DFT results

[transition-state theory on r2SCAN+rVV10] bare TiN(100), reaction MoO2Cl2 → MoO2Cl* + Cl*, 1.16 nm² cell, gas at 10 Pa (remark: this method missed its lab check on sticking probabilities; the product can fall back, so it assumes a further step that takes 1 s): log10 of the net rate per site in s⁻¹, ignoring competing reactions (150 °C) = -6.7, log10 of the net rate per site in s⁻¹, ignoring competing reactions (250 °C) = -5.3, log10 of the net rate per site in s⁻¹, ignoring competing reactions (350 °C) = -4.4, log10 of the net rate per site in s⁻¹, ignoring competing reactions (450 °C) = -3.7
[PBEsol on r2SCAN geometries] extra Sb atom in organosilicate glass (SiCOH) with one methyl group to each Si, charge 0, mean over cells (remark: not checked against measurements; the glass is a bond-switching model; charge or spin leaves the guest in some cells; an electronic state is unsure): barrier to migrate 10 Å from its lowest site = 1.94 eV
[PBEsol on rescaled r2SCAN geometries (VASP)] Si (Fd-3m), Ga on Si's site at the extrinsic stacking fault on (111), charge -1, relative to its site in the bulk (remark: not checked against measurements): site energy (1.2 Å from the fault's middle, in cubic stacking) = -0.008 eV, site energy (2.0 Å from the fault's middle, in hexagonal stacking) = -0.024 eV, site energy (4.3 Å from the fault's middle, in hexagonal stacking) = -0.025 eV
[B3LYP-D4/C-PCM] the second transition state in the aqueous cleavage of the Si-O bond of Si(OH)3-OSiF3 (a cluster model of SiO2) by H3PO4, 3 further explicit waters, etchant at 1 mol/L, associative path; at this point: Si-O breaks and H transfer: Si-O distance (bond to the leaving group) = 2.271 Å, magnitude of the imaginary frequency = 160 cm-1
[DFT-r2SCAN] amorphous InGaZnO_x (In/Ga/Zn molar ratio 1/3/6), Ga atom (neighbours O at 1.83, 1.88 and 1.94 Å; H at 1.57 Å; nearest metal Zn at 3.04 Å; 1.57 Å from the defect) at an O vacancy holding one H (charge -1; as H on metal; the missing O was bonded to 1 Ga and 3 Zn; nearest metals Zn at 1.4 Å, Zn at 1.4 Å, Zn at 1.6 Å, Zn at 3.4 Å and Zn at 3.4 Å) (remark: not checked against measurements; a learned potential made the glass; metals trap two of the electrons, and in HSE06 such forms are almost never as stable as charge +1; without the cell's charged background, about 0.2 eV higher per unit of positive charge; with the core hole its sign may differ): initial-state Ga 1s binding-energy shift (relative to its element's mean in the defect-free film) = 0.03 eV, initial-state Ga 1s binding-energy shift (relative to the same atom without the defect) = -0.09 eV
[ωB97M-V//ωB97X-D3(BJ)] fragmentation of an isolated AlCl(OH2) molecule into AlCl⁻ and H2O upon electron attachment (remark: not checked against measurements): thermochemical threshold energy at 0 K = 0.30 eV
[RPBE on r2SCAN geometries] amorphous Ta50N32O18 with one added Ti atom, relaxed from the largest voids, mean over sites (remark: the same calculation in r2SCAN missed its lab check; a learned potential made the glass; single hops understate the barrier to diffusion): barrier of the easiest single hop = 1.15 eV, solution energy at the easiest hop's saddle (against bulk Ti) = 0.37 eV
[PBE0-D3(BJ)//ωB97X-D3(BJ)] gas-phase dissociative electron attachment e⁻ + MoOCl(OEt) → MoOCl⁻ + OEt (remark: not checked against measurements; a ground state's spin is unsure; a structure keeps a stray imaginary mode): thermochemical threshold energy at 0 K = 2.67 eV
[r2SCAN + transition-state theory with r2SCAN vibrations] the Rh vacancy on Rh/Si-terminated MnP-type RhSi(010), ideal cut (remark: this method missed its lab check on pure metals' adatoms): log10 of the defect's own diffusion coefficient in cm²/s at 300 °C (along [100]) = -9.7, log10 of the surface mass-transport diffusivity δD in cm³/s at 100 °C (along [100], stoichiometric crystal) = -32.3, log10 of the surface mass-transport diffusivity δD in cm³/s at 300 °C (along [100], stoichiometric crystal) = -23.7, log10 of the surface mass-transport diffusivity δD in cm³/s at 400 °C (along [100], stoichiometric crystal) = -21.3
[r2SCAN with HSE06 band edges] Ta3N5 (Cmcm), nickel substituting for tantalum, on the 8f site with 6 N neighbours at a mean 2.09 Å (remark: a further charge may be stable; this method missed its lab check): highest stable charge = 0.00 e, lowest stable charge = -3 e
[ωB97M-V/SMD//B3LYP-D4] aqueous cleavage of the In-O bond of [In(OH)3-OSi(OH)3]⁻ (a cluster model of a silicate of In) by H2O2 (keeping its O-O bond), 3 further explicit waters, etchant at 1 mol/L, a path on which the metal first binds the new group (remark: this method missed its lab check; includes the metal's uptake of water; the metal may hold too few waters; forms with a further bridge, which can be much lower, were left out): electronic energy of the reactant complex relative to the separated reactants = -89.2 kJ/mol, electronic energy of the first transition state relative to the separated reactants (In-O forms) = -65.6 kJ/mol, electronic energy of the first intermediate relative to the separated reactants (with the bond whole and a new group other than water on the metal) = -75.5 kJ/mol, electronic energy of the second transition state relative to the separated reactants (2 H transfers) = -32.4 kJ/mol, electronic energy of the second intermediate relative to the separated reactants (with the bond whole and a new group other than water on the metal) = -51.2 kJ/mol, electronic energy of the third transition state relative to the separated reactants (In-O breaks) = -48.1 kJ/mol
[BEEF-vdW on rescaled rev-vdW-DF2 geometries] Al in place of one N atom 4.8 Å below the N-terminated ε-TaN(10-11) surface (remark: the same calculation in rev-vdW-DF2 missed its lab check on pure metals): substitution energy (Al taken from solid Al, N returned to gaseous NH3 minus 3/2 H2) = 7.74 eV